DFT results

DFT-PBEsol gives the (110) surface of tetragonal Li₄SrN₂ [I4₁/amd, tetragonal] (6.7-Å-thick slab) a surface energy γ of 1.45 J/m^2. DFT-r2SCAN gives the (101̄0) surface of rhombohedral TiNbC₂ [R3̄m, rhombohedral] (5.4-Å-thick slab) an electronic density of states near the Fermi level (within about 0.2 eV) of 0.571 states/eV per atom.